Simulation summary

Within DFT (PBEsol), HfSe (F-43m) is found to have a density of states within about 0.2 eV of the Fermi level of 1.390 states/eV per atom, a mean Fermi velocity of 2.903 10⁵ m/s, a Drude plasma energy (mean over directions) of 3.565 eV, a resistivity times mean free path, ρλ (mean over directions) of 11.37 10⁻¹⁶ Ω m² and an energy relative to the P-6m2 structure of 940.9 meV/atom. Within r²SCAN+D3(BJ), ordered Hf0.6Zr0.4S1.2Se0.8 (P3m1) (external pressure of 1 GPa) is found to have a lattice constant a of 3.678 Å, a lattice constant c of 29.37 Å, a density of 5.915 g/cm³, a mean distance to the nearest neighbour of 2.585 Å, a shortest distance from Zr to its first shell of neighbours of 2.548 Å and a longest distance from Zr to its first shell of neighbours of 2.678 Å. Within r²SCAN+SOC, GaAl3N3Sb (Cm) (remark: doubtful) is found to have a density of states within about 0.2 eV of the Fermi level of 0.344 states/eV per atom. CaAu4Sb2 (R-3m) was studied in mBEEF, where its formation energy equals -0.4 eV per atom. Within DFT (PBEsol), ordered InAs0.8Sb0.2 (R3m) (-0.75% [11-20] uniaxial strain) is found to have an energy relative to the unstrained cell of 0.251 meV/atom and a uniaxial stress, positive in tension of -0.421 GPa. Within DFT-LDA, KNa2Au3Sb2 (R-3m) is found to have a highest zone-centre vibration of the computed cell of 223.6 cm⁻¹. Within r2SCAN meta-GGA, MgCu2SiS4 (I-42m) ((001)-plane biaxial strain: +2.25%, cell clamped out of plane) is found to have a calculated band gap of 1.9 eV. In the lab, unstrained MgCu2SiS4 (orthorhombic, Pmn21) shows a band gap of 3.2 eV. Within WC, RbSnSb (R3m) (remark: doubtful: the gap is so narrow that the bands may be inverted) is found to have a hole mass (harmonic mean over directions) of 0.199 m_e. Within DFT-LDA, MoCuAl2 (P4/mmm) is found to have a density of states within about 0.2 eV of the Fermi level of 0.633 states/eV per atom, a mean Fermi velocity of 3.268 10⁵ m/s, a shear modulus (Hill average) of 83.12 GPa, a Young's modulus (Hill average) of 214.7 GPa, an elastic constant C11 of 231.4 GPa and an elastic constant C12 of 143.9 GPa. MoP (molybdenum monophosphide) (P-6m2) (shear strain of +2.25% between the [11-20] and [1-100] directions) was studied in r2SCAN meta-GGA, where its mean distance to the nearest neighbour equals 2.447 Å, its shortest distance from Mo to its first shell of neighbours equals 2.447 Å and its longest distance from Mo to its first shell of neighbours equals 2.460 Å. Within AM05, MoNbCu3Al3 (P4mm) is found to have a volume of 14 Å³ per atom. Within DFT (PBEsol), ordered Mg0.25Zn0.5Cd0.25Te0.25S0.25Se0.5 (Pm) is found to have a volume of 25 Å³ per atom.